crystal  symmetry  system  method  remark  result
amorphous HfO2 with 6.7 OH per nm²  -  reaction O-H* + MoCl5 → O-MoCl4* + HCl, 1.19 nm² cell, gas at 10 Pa  transition-state theory on HSE06-D3(BJ)//r2SCAN+rVV10  r2SCAN+rVV10 missed its lab check on sticking probabilities; one patch of a glass that a learned potential made; other bonds change too; the saddle may be that of another motion; with estimated vibrations  log10 of the reverse rate constant in s⁻¹ (250 °C) 10.7
bare (100) surface of MgO  -  etch step SF4(g) → F (on 1 Mg) + SF3 (on 2 Mg and 1 O) (SF4 breaking its S-F bond), computational cell spanning 1.41 nm² in the surface plane  r2SCAN+rVV10  charges from the smooth valence density  total Bader charge of the atoms that came from the gas (with the products adsorbed) -0.44 e
diamond cubic Si  -  C interstitial defect neighboring a H interstitial defect, ground-state structure at each charge state q  DFT-HSE06  -  lowest principal value of the elastic dipole (positive if it expands the crystal) (charge +1, Fermi level at the valence band top) -2.6 eV; middle principal value of the elastic dipole (positive if it expands the crystal) (charge +1, Fermi level at the valence band top) 6.9 eV; highest principal value of the elastic dipole (positive if it expands the crystal) (charge +1, Fermi level at the valence band top) 15.5 eV
Ag(111) with an adatom  -  reaction AgI* + PMe3(g) → AgI(PMe3)* at the added Ag atom (originally bonded to 3 Ag), simulation cell with a 1.80 nm² cross-section parallel to the surface  RPBE//r2SCAN+rVV10  not checked against measurements  reaction energy of the ligand's uptake -0.73 eV
surface step Al(Me-amd)(C2H5)2* → Al(C2H5)2* + Me-amd* on the Al/Ni-terminated NiAl(110) surface  -  Me-amd: N,N'-dimethylacetamidinate  RPBE//rev-vdW-DF2  the reactant is unbound in this method, so this means little  activation barrier from the adsorbed reactant 0.32 eV
rearranged, initially bare β-Si3N4(0001) with 2.0 N/nm² each replaced by 3 F  -  reaction N(surface) + 3/2 F2(g) → 3 F(surface) + 1/2 N2(g), simulation cell with a 1.50 nm² cross-section parallel to the surface  rev-vdW-DF2//r2SCAN+rVV10  not checked against measurements; a rebuilt layer, which a real surface needn't reach; its edge-sharing tetrahedra may be unusually reactive  mean reaction energy (from zero up to this coverage) -15.71 eV
the gas-phase reaction ZrI4 + H2O → ZrI3(OH) + HI  -  -  PBE0-D3(BJ)  not checked against measurements; the barrier from the reactants' complex may be much higher  activation enthalpy at 298 K (one step, from separated reactants) 20.6 kJ/mol; activation entropy at 298 K and 1 bar (one step, from separated reactants) -127 J/(mol K)
the reaction Ir(acac)2* → Ir(CH3C(O)CHC(CH2)O)(acac)* + H* on Al/Ir-terminated IrAl(110)  -  acac: acetylacetonate  r2SCAN+rVV10//rev-vdW-DF2  this method puts whole depositions too far uphill  reaction energy (each species adsorbed separately) -0.71 eV
α-Al2O3(0001) (hydroxylated, bridging OH: 15.3 nm⁻²)  -  band of the C-C stretch of CH bonded to two C and Hf (mixed with the C-C stretch of CH bonded to two C; bend of CH bonded to two C and Hf; the 3rd highest in wavenumber of 4 such; one mode per cell) at the reacting site after the step O-H* + Hf(MeCp)2Me(OMe) → O-Hf(MeCp)2(OMe)* + CH4, cell covering 1.4 square nanometres  rev-vdW-DF2  the product may have lower forms  mean length of the stretching bonds 1.453 Å
TiSi2  Fddd  La migration by the vacancy mechanism, on Si's site, paired with a vacancy of Si, axes a < b < c, rich limits set by the pure elements or spontaneous vacancies, ignoring other compounds  DFT-r2SCAN  this method missed its lab check; may not be converged with the cell's size; diffusion in real samples may be far faster  activation energy of diffusion with equilibrium vacancies (Ti-rich) 1.88 eV; activation energy of diffusion with equilibrium vacancies (Si-rich) 2.67 eV
In-Ga-Zn oxide (amorphous, 1:1:4 metal atomic ratio)  -  O atom (bonded to 4 Zn; 3.60 Å from the defect) at an O vacancy holding two H (charge +2; as one H on metal and a hydroxyl; the missing O was bonded to 4 Zn; nearest metals Zn at 2.0 Å, Zn at 2.3 Å, Zn at 2.3 Å, Zn at 2.3 Å and Zn at 3.5 Å)  HSE06 on r2SCAN geometries  such values missed their lab check; a learned potential made the glass  quadrupole coupling C_Q of ¹⁷O -2.44 MHz
LiNbO3  R3c  LiNbO3-type structure, in tension along [10-11], other stresses relaxed  RPBE  the structure may change to another form before the highest stress; past the first instability in r2SCAN  true tensile stress (at 18.8% tensile strain) 5.36 GPa; true tensile stress (at 20% tensile strain) 2.55 GPa